| Crystal | Case | Functional | Remark | Result |
|---|---|---|---|---|
| free-standing Hf0.5Zr0.5O2 slab (parent phase: polar orthorhombic Pca21, orientation: (110), cation layers: 8) | 4 H2O adsorbed for every 37 Å² of each face, alternately stacked Hf and Zr planes, polar direction parallel to c | LDA on r²SCAN+rVV10 geometries | not checked against measurements | energy measured from the monoclinic (P21/c) bulk and a reservoir of free H2O at 0 K -294.9 meV per cation; parent bulk phase energy with the monoclinic (P21/c) bulk set to zero 43.9 meV per cation |
| suspended 5-cation-layer-thick membrane cut parallel to the (110) plane of polar orthorhombic HfO2 (Pmn2_1) | H2O adsorbed on both surfaces at 2 per 47 Å² each, indexed to lattice parameters 3.4, 5.1 and 3.8 Å | r²SCAN on r²SCAN+rVV10 geometries | not checked against measurements | energy measured from the monoclinic (P21/c) bulk and a reservoir of free H2O at 0 K 239.2 meV per cation; parent bulk phase energy with the monoclinic (P21/c) bulk set to zero 125.0 meV per cation |
| a free-standing (110) film of 8 cation layers cut from monoclinic (P21/c) ZrO2 | with 1 H2O taken up on each face per 39 Å² cell | LDA on r²SCAN+rVV10 geometries | not checked against measurements | energy measured from the monoclinic (P21/c) bulk and a reservoir of free H2O at 0 K 208.2 meV per cation |